{"formula": "RbTaWO6", "sg": "Pnma", "case": "(011) slab, another cut", "xc": "r²SCAN", "remark": "perhaps lowered by a distortion", "surface energy [J/m2]": 0.5}
{"formula": "Mn2Cr5SbO12", "sg": "P-1", "case": "(001) slab", "xc": "r2SCAN+U", "surface energy [J/m2]": 1.4}
{"formula": "Zn23Be8PtTe32", "sg": "P-42m", "case": "(101) slab", "xc": "r²SCAN", "surface energy [J/m2]": 0.3}
{"formula": "Cu2Nb8O21", "sg": "C2/m", "case": "(110) slab", "xc": "r²SCAN", "surface energy [J/m2]": 0.9}
{"formula": "Zr3Al", "sg": "Pm-3n", "case": "(321) slab", "xc": "r²SCAN", "surface energy [J/m2]": 1.8}
{"formula": "(NH4)3NaSn4F12", "sg": "P1", "case": "(01-1) slab", "xc": "r²SCAN", "surface energy [J/m2]": 0.2}
{"formula": "BaZrIr4Al3", "sg": "P4/mmm", "case": "(001) slab", "xc": "r²SCAN", "surface energy [J/m2]": 1.0}
{"formula": "Mg3Zn5Pt4O16", "sg": "P2", "case": "(10-2) slab", "xc": "r²SCAN", "remark": "may be polar", "surface energy [J/m2]": 1.9}
{"formula": "Ta3IrAl2", "sg": "P6/mmm", "case": "(30-31) slab", "xc": "r²SCAN", "surface energy [J/m2]": 2.5}
{"formula": "Zn5In2Sn5N12", "sg": "Pc", "case": "(110) slab", "xc": "r2SCAN+rVV10", "surface energy [J/m2]": 1.7}
{"formula": "Nb4V3C6", "sg": "R3", "case": "(02-21) slab", "xc": "r²SCAN", "surface energy [J/m2]": 2.4}
{"formula": "NaMg2GaTe4", "sg": "C2/m", "case": "(001) slab", "xc": "r2SCAN+rVV10", "surface energy [J/m2]": 0.2}